GGA-PBEsol predicts that monoclinic RaNaAgSiS4 (space group C2) has an onset of strong absorption (10 per μm) of 3.110 eV, a reflectance at 589 nm of 19.91 %, a refractive index at 589 nm of 2.611, an extinction coefficient at 589 nm of 0.001, a refractive index at 193 nm of 2.333 and an extinction coefficient at 193 nm of 1.710. r²SCAN predicts that a neutral H_i center in triclinic TiGa intermetallic (space group P-1) (32-atom cell) has a largest shift of a host atom of 0.105 Å. HSE gives a neutral O_i center in tetragonal Sc2HfIr9 intermetallic (space group P4/mmm) (24-atom cell) a density of states within about 0.4 eV of the Fermi level of 0.542 states/eV per atom. DFT-LDA gives an In_Ga center in Ta2GaC MAX phase (space group P6_3/mmc) (1 in 8) a density of states within about 0.4 eV of the Fermi level of 0.365 states/eV per atom. HISS predicts that a (010) slab of monoclinic BaN3Cl (space group P2_1/m) (8.9 Å film) has a calculated smallest direct gap of 5.953 eV. r²SCAN gives the (11-20) surface of PdPt2Sb2 (space group R-3m) (8.0 Å film) a mean distance to the nearest neighbour of 2.601 Å, a distance between the film's outermost nuclei of 6.295 Å and a shortest distance between two atoms of 2.564 Å. DFT-LDA predicts that a Sn_Ge center in orthorhombic MgAg2GeS4 (space group Pmn2_1) (1 in 4) has a calculated widest gap near the Fermi level of 0.831 eV and a calculated gap between filled and empty levels of 0.831 eV. MACE-MPA-0 (machine-learned potential) predicts that Mg2Ru2Sn (space group P4/mbm) has an energy of formation of -0.09 eV/atom. MGGAC predicts that Ti substituting for Ni in B20 NiSi (space group P213) (1 in 16) (remark: doubtful: the average over energy may be far from the value at the Fermi level itself, and can even change the other way) has a density of states within about 0.4 eV of the Fermi level of 0.300 states/eV per atom. HSE predicts that a S_F center (2-fold site) in monoclinic PdAgF4 (palladium silver fluoride) (space group C2/c) (1 in 16) (remark: doubtful: it includes the strain energy of another functional's geometry) has a substitution energy of 1.08 eV. MS-B86bl predicts that a Sc_Sn center in stannite-type Cu2ZnSnSe4 (1 in 4) (remark: doubtful: it includes the strain energy of another functional's geometry) has a substitution energy of -2.55 eV. rVV10 gives an Au_Bi center in rhombohedral Mg3Rh3Bi intermetallic (space group R-3m) (1 in 4) a density of states within about 0.4 eV of the Fermi level of 0.285 states/eV per atom. HSE gives a neutral Sr_i center in monoclinic Sr3Ga3Al2 intermetallic (space group P2_1/m) (32-atom cell, from the pure elements) (remark: doubtful: it includes the strain energy of another functional's geometry) a defect formation energy of 2.81 eV. GGA-PBEsol predicts that Gd6AsO8 (space group Cm) (close pair) has a calculated widest gap near the Fermi level of 1.368 eV and a calculated gap between filled and empty levels of 1.368 eV. HSE predicts that a (010) slab of monoclinic GeSiC (space group Cm) (8.3 Å film) (remark: doubtful: the cell may not be fully relaxed) has a density of states within about 0.2 eV of the Fermi level of 0.254 states/eV per atom. rev-vdW-DF2 gives a Te_Br center in trigonal Ac2PH2Br (space group P-3m1) (1 in 4) (remark: doubtful: it includes the strain energy of another functional's geometry) a substitution energy of 2.07 eV. HSE predicts that a (110) slab of monoclinic Zr2VN2 (zirconium vanadium nitride) (space group C2/m) (8.2 Å film) has a calculated band gap of 0.00 eV. optPBE-vdW predicts that a neutral V_P center in tetragonal UNi2P2 (uranium nickel phosphide) (space group I4/mmm) (25-atom cell) has a density of states within about 0.4 eV of the Fermi level of 1.282 states/eV per atom, a spin polarisation near the Fermi level of 47.86 %, a net spin moment of the cell of 7.908 μB and a largest spin moment on one atom of 1.601 μB. GGA-PBEsol gives monoclinic Ta2Mo2Si2BC5 (space group Cm) (close pair) a density of states within about 0.4 eV of the Fermi level of 0.485 states/eV per atom. GGA-PBEsol gives Ti2ZnAl3 (space group P63/mmc) (remark: without LO-TO splitting) a top optical phonon of 535 cm-1. r²SCAN+SOC predicts that SrCaNF (space group R3m) has an energy of formation of -2.15 eV/atom. HSE predicts that Ru2AgCu3 (space group Amm2) (remark: doubtful: it includes the strain energy of another functional's geometry) has an energy of formation of 0.52 eV/atom. r²SCAN+D3(BJ) gives a (110) slab of tetragonal Y4Ag3Zn intermetallic (space group P4/mmm) (10.1 Å film) (remark: doubtful: it includes the strain energy of another functional's geometry) a surface energy of 1.31 J/m2. GGA-PBEsol gives Te3SeO8 (space group C2) a mean distance from Se to its 4 nearest neighbours of 1.894 Å. HSE gives hexagonal Ti3Ir2NiSi3 (titanium iridium nickel silicide) (space group P-62m) a volume of 13.7 Å³/atom. HSE predicts that a neutral Au_Pd center (next to 3 Au, 4 Pd and 5 Pt) in monoclinic Pt3Pd4Au intermetallic (space group C2/m) (32-atom cell, from the pure elements) (remark: doubtful: it includes the strain energy of another functional's geometry) has a defect formation energy of 0.05 eV. v2-sregTM gives a (110)-cut slab of ThSe (thorium selenide) (about 10 Å thick, with Y for the outermost Th) a work function of 2.32 eV. r²SCAN predicts that Si substituting for Ge (site 3 of 3) in Ca2NbPt3Ge4 (space group C222) (1 in 12) has a lattice constant a of 5.903 Å, a lattice constant b of 5.907 Å, a lattice constant c of 10.93 Å, a mean distance from the doped site to its 5 nearest neighbours of 2.523 Å and a change in volume per atom of -0.453 %. rSCAN gives orthorhombic Au3InBiSb (gold indium bismuth antimonide) (space group Amm2) a density of states within about 0.4 eV of the Fermi level of 0.350 states/eV per atom. HSE gives P substituting for Te in CuInSTe (space group Cc) (1 in 8) a calculated widest gap near the Fermi level of 1.003 eV and a calculated gap between filled and empty levels of 0.000 eV. HSE gives a (001) slab of tetragonal ZrMnGe (zirconium manganese germanide) (space group I4/mmm) (13.5 Å film) a density of states within about 0.2 eV of the Fermi level of 0.449 states/eV per atom, a spin polarisation near the Fermi level of -11.62 % and a largest spin moment on one atom of 3.967 μB. optB86b-vdW gives a Ta_In center (6-fold site) in rhombohedral In3Se4 (indium selenide) (space group R-3m) (8.33% Ta) a density of states within about 0.4 eV of the Fermi level of 0.352 states/eV per atom.